PbMgSeTe (R3m)
functional: PBEsol+SOC
volume: 26.9 Å³/atom